With PBEsol, we obtain for a Ru(0001) slab (17.2 Å thick) a work function φ of 5.10 eV. Experiment gives it a work function of 5.52 eV (single crystal, (0001) face, photoemission).